crystal & symmetry & case & method & remark & energy relative to the P63mc order [meV/atom] \\
\hline
ordered GaTe0.5S0.5 & #156 & P3m1 order with 33% unlike pairs & MS-B86bl & doubtful: it includes the strain energy of another functional's geometry & 0.094 \\